Compound	Space group	Functional	Result
tetragonal Fe2Sr3O4Br2	I4/mmm, no. 139	r2SCAN	theoretical density 5.117 g/cm^3; average nearest-neighbor distance 2.386 angstrom; lattice parameter a 4.014 angstrom; c lattice constant 24.10 angstrom; average distance from the Br site to its 14 nearest neighbors 3.572 angstrom
orthorhombic BiLa4As2Te	Imma, no. 74	r2SCAN	theoretical density 6.636 g/cm^3; average nearest-neighbor distance 3.143 angstrom; lattice parameter a 9.008 angstrom; unit-cell parameter b 12.77 angstrom; c lattice constant 9.066 angstrom
tetragonal AlAgCo2	P4/mmm, no. 123	PBEsol	theoretical density 8.355 g/cm^3; average nearest-neighbor distance 2.602 angstrom; lattice parameter a 3.710 angstrom; c lattice constant 3.648 angstrom; average distance from the Ag site to its 12 nearest neighbors 2.609 angstrom
tetragonal AlFe3SiGe	P4mm, no. 99	r2SCAN	theoretical density 7.427 g/cm^3; average nearest-neighbor distance 2.393 angstrom